Simulation summary

When the (100) facet of Ni₄Zn₃Ge in I4/mmm, #139 (3.8 Å slab) is calculated with HISS (remark: doubtful), the work function is 4.42 eV.

We ran GGA-PBEsol on the (010) facet of CrPdAs in Pnma, #62 (5.7 Å slab) and found that its work function is 4.68 eV.

When the (11-20) surface of SrLa2P in R3m (4.1 Å film) is calculated with GGA-PBEsol, the work function is 2.62 eV.

We ran vdW-DF2 on the (100) facet of AgCu₄Al₂ in I4/mmm, #139 (6.0 Å slab) (remark: doubtful: the cells may differ in a second way, such as a distortion that only some of them made, so their differences needn't come from the stated change) and found that its work function is 4.04 eV.